Relaxed structures from a DFT study of these cases:
- the reaction Ni* + pyridine(g) → Ni(py)* (py = pyridine) at a top Ni atom (originally bonded to 5 F) on NiF2(110)
- the reaction Ni(py)* + 2 F* → Ni vacancy + NiF2(py)(g) (py = pyridine) at a top Ni atom (originally bonded to 5 F) on NiF2(110)
- the reaction Ni* + 2 F* → Ni vacancy + NiF2(g) at a top Ni atom (originally bonded to 5 F) on NiF2(110)
- the reaction Ni* + 2 F* + pyridine(g) → Ni vacancy + NiF2(py)(g) (py = pyridine) at a top Ni atom (originally bonded to 5 F) on NiF2(110)
- the vacancy left by removing a top Ni atom (originally bonded to 5 F) and 2 F on NiF2(110)
- the etch reaction NiF2(s) + pyridine(g) → NiF2(py)(g) (py = pyridine) of bulk NiF2 (P42/mnm)
- a top Ni atom (originally bonded to 5 F) carrying 1 py (py = pyridine) on NiF2(110)

They can include metastable forms and reference structures, such as a clean host or a free molecule. Learned potentials proposed many of the starting structures, and made any amorphous part.

A slab (C5F72H5NNi36), relaxed in r2SCAN+rVV10 with the first 30 atoms held:
119
Lattice="11.2599 0 0 -3.6543 10.6504 0 0 0 30" pbc="T T F"
F 0.008 0.012 6.001
F 8.783 1.787 6
F 6.296 3.562 6.001
F 3.811 5.337 6.001
F 1.325 7.111 6
F -1.161 8.887 6.001
F 2.423 0.765 7.205
Ni 10.013 0.883 7.187
F 6.344 1 7.158
F -0.063 2.54 7.206
Ni 7.528 2.658 7.186
F 3.859 2.776 7.16
F 8.711 4.315 7.204
Ni 5.042 4.434 7.188
F 1.372 4.551 7.16
F 6.225 6.09 7.204
Ni 2.556 6.208 7.188
F -1.113 6.326 7.159
F 3.739 7.865 7.205
Ni 0.071 7.983 7.187
F 7.661 8.101 7.16
F 1.253 9.64 7.204
Ni -2.415 9.759 7.188
F 5.175 9.876 7.16
Ni 4.384 0.884 7.308
Ni 1.899 2.659 7.31
Ni -0.588 4.435 7.309
Ni 8.187 6.209 7.308
Ni 5.702 7.985 7.309
Ni 3.214 9.76 7.309
F 8.762 1.757 8.554
F 6.277 3.531 8.554
F 3.786 5.305 8.554
F 1.301 7.079 8.554
F -1.182 8.854 8.553
F 7.59 10.633 8.554
F 4.407 0.91 9.243
F 8.224 6.224 9.249
F 5.72 8.015 9.244
F 3.236 9.787 9.247
F 1.901 2.698 9.251
F -0.568 4.462 9.26
Ni 0.007 0.009 10.528
Ni 5.636 0.01 10.531
F 2.007 0.185 10.496
Ni 3.149 1.787 10.516
Ni 8.779 1.785 10.529
F -0.481 1.957 10.525
Ni 6.295 3.561 10.53
F 8.296 3.732 10.522
Ni 3.81 5.335 10.53
F 5.81 5.509 10.498
Ni 1.325 7.11 10.529
Ni 6.957 7.108 10.516
F 3.328 7.285 10.501
F 8.098 8.711 10.549
Ni -1.162 8.886 10.527
Ni 4.469 8.885 10.531
F 0.839 9.062 10.504
F 6.776 1.61 10.555
F 4.294 3.386 10.551
Ni 0.649 3.571 10.573
F 1.81 5.164 10.572
Ni -1.804 5.325 10.573
F -0.674 6.94 10.575
F 5.612 10.483 10.558
F 4.379 0.883 11.816
F 1.914 2.643 11.807
F 8.169 6.221 11.809
F 5.703 7.981 11.817
F 3.215 9.756 11.822
F -0.585 4.438 11.885
F 0.03 0.008 12.511
F 8.777 1.786 12.505
F 6.294 3.581 12.51
F 3.852 5.376 12.511
F 1.37 7.168 12.504
F -1.141 8.946 12.511
Ni 1.926 2.687 13.736
Ni 8.201 6.238 13.738
Ni 4.408 0.916 13.752
Ni 10.034 0.905 13.838
F -0.02 2.519 13.813
F 8.675 4.353 13.846
F 1.446 4.573 13.803
F -1.111 6.404 13.777
Ni 0.092 8.02 13.839
Ni 5.717 8.007 13.753
Ni 3.234 9.785 13.756
F 2.451 0.788 13.932
F 6.37 1.028 13.868
Ni 7.544 2.694 13.864
F 3.888 2.806 13.868
Ni -0.569 4.461 13.931
Ni 5.064 4.463 13.882
F 6.241 6.122 13.924
Ni 2.581 6.23 13.864
F 3.759 7.896 13.922
F 7.677 8.14 13.88
F 1.274 9.674 13.922
Ni -2.393 9.789 13.887
F 5.197 9.902 13.87
F 0.008 0.04 15.077
F 8.793 1.784 15.052
F 6.291 3.55 15.075
F 3.811 5.342 15.074
F 1.318 7.118 15.052
F -1.164 8.855 15.077
N -0.565 4.471 15.943
H -0.778 6.529 16.047
H -0.358 2.413 16.059
C -0.438 3.326 16.633
C -0.697 5.62 16.626
C -0.432 3.293 18.017
C -0.706 5.662 18.009
H -0.329 2.341 18.52
H -0.813 6.616 18.506
C -0.569 4.479 18.72
H -0.571 4.482 19.803

A slab (C5F72H5NNi36), relaxed in r2SCAN+rVV10 with the first 30 atoms held:
119
Lattice="11.2599 0 0 -3.6543 10.6504 0 0 0 30" pbc="T T F"
F 0.008 0.012 6.001
F 8.783 1.787 6
F 6.296 3.562 6.001
F 3.811 5.337 6.001
F 1.325 7.111 6
F -1.161 8.887 6.001
F 2.423 0.765 7.205
Ni 10.013 0.883 7.187
F 6.344 1 7.158
F -0.063 2.54 7.206
Ni 7.528 2.658 7.186
F 3.859 2.776 7.16
F 8.711 4.315 7.204
Ni 5.042 4.434 7.188
F 1.372 4.551 7.16
F 6.225 6.09 7.204
Ni 2.556 6.208 7.188
F -1.113 6.326 7.159
F 3.739 7.865 7.205
Ni 0.071 7.983 7.187
F 7.661 8.101 7.16
F 1.253 9.64 7.204
Ni -2.415 9.759 7.188
F 5.175 9.876 7.16
Ni 4.384 0.884 7.308
Ni 1.899 2.659 7.31
Ni -0.588 4.435 7.309
Ni 8.187 6.209 7.308
Ni 5.702 7.985 7.309
Ni 3.214 9.76 7.309
F 8.762 1.758 8.554
F 6.277 3.531 8.553
F 3.788 5.306 8.554
F 1.302 7.079 8.554
F -1.182 8.855 8.554
F 7.592 10.634 8.554
F 4.404 0.905 9.243
F 8.22 6.22 9.249
F 5.715 8.009 9.244
F 3.232 9.783 9.247
F 1.899 2.693 9.251
F -0.571 4.457 9.259
Ni 0.005 0.006 10.53
Ni 5.634 0.007 10.531
F 2.006 0.181 10.504
Ni 3.147 1.783 10.516
Ni 8.779 1.78 10.529
F -0.482 1.954 10.527
F 4.292 3.383 10.544
Ni 6.292 3.556 10.527
F 8.292 3.727 10.529
Ni 3.808 5.331 10.528
F 5.809 5.505 10.5
Ni 1.321 7.108 10.529
Ni 6.954 7.105 10.516
F 3.326 7.282 10.51
F 8.094 8.707 10.546
Ni -1.165 8.882 10.53
Ni 4.466 8.882 10.531
F 0.837 9.059 10.507
F 5.61 10.478 10.55
F 6.774 1.607 10.553
Ni 0.648 3.568 10.572
F 1.81 5.161 10.57
Ni -1.807 5.32 10.571
F -0.678 6.935 10.567
F 4.381 0.885 11.817
F 1.916 2.644 11.807
F 8.167 6.218 11.807
F 5.702 7.979 11.817
F 3.215 9.757 11.822
F -0.586 4.436 11.884
F 0.018 0.005 12.512
F 8.776 1.77 12.505
F 6.278 3.569 12.511
F 3.855 5.364 12.512
F 1.357 7.161 12.505
F -1.144 8.928 12.512
Ni 1.917 2.672 13.736
Ni 8.2 6.236 13.736
Ni 4.396 0.898 13.753
F -0.02 2.511 13.838
Ni 7.537 2.677 13.84
F 8.673 4.341 13.807
F 1.442 4.569 13.775
Ni 2.578 6.232 13.839
F -1.121 6.395 13.807
Ni 5.718 8.009 13.753
Ni 3.229 9.778 13.757
F 2.443 0.781 13.918
Ni 10.037 0.903 13.865
F 6.358 1.021 13.879
F 3.886 2.795 13.886
Ni -0.571 4.453 13.928
Ni 5.059 4.455 13.887
F 6.233 6.117 13.926
F 3.759 7.887 13.916
Ni 0.078 8.005 13.865
F 7.674 8.131 13.875
F 1.272 9.659 13.916
Ni -2.399 9.78 13.883
F 5.189 9.901 13.877
F 11.257 -0.001 15.075
F 8.775 1.794 15.054
F 6.321 3.569 15.079
F 3.778 5.317 15.077
F 1.328 7.097 15.053
F -1.159 8.884 15.076
N -0.561 4.453 15.939
H 1.462 4.888 16.041
H 8.678 4.013 16.056
C 9.571 4.216 16.63
C 0.574 4.68 16.621
C 9.541 4.204 18.013
C 0.619 4.674 18.004
H 8.604 4.007 18.517
H 1.561 4.864 18.5
C -0.546 4.435 18.716
H -0.541 4.429 19.799

A molecule (C5F2H5NNi, net moment 2 μB), relaxed in r2SCAN+rVV10:
14
C5F2H5NNi
Ni -2.018 1.33 -1.329
F -1.166 2.842 -1.637
F -3.242 0.063 -1.269
N -0.568 0.374 -0.374
C 0.613 0.974 -0.168
C 1.648 0.337 0.495
C 1.453 -0.957 0.957
C 0.227 -1.573 0.741
C -0.763 -0.876 0.07
H 0.692 1.982 -0.557
H 2.587 0.853 0.643
H 2.245 -1.479 1.479
H 0.034 -2.58 1.084
H -1.742 -1.291 -0.135

A molecule (C5F2H5NNi), relaxed in r2SCAN+rVV10:
14
C5F2H5NNi
Ni 0.528 -1.916 -1.71
F 0.71 -0.917 -3.129
F 0.439 -3.254 -0.595
N 0.164 -0.598 -0.534
C -0.086 -0.894 0.758
C -0.367 0.097 1.678
C -0.392 1.423 1.271
C -0.132 1.714 -0.061
C 0.143 0.687 -0.943
H -0.049 -1.945 1.005
H -0.562 -0.182 2.704
H -0.609 2.214 1.977
H -0.14 2.731 -0.429
H 0.353 0.84 -1.991
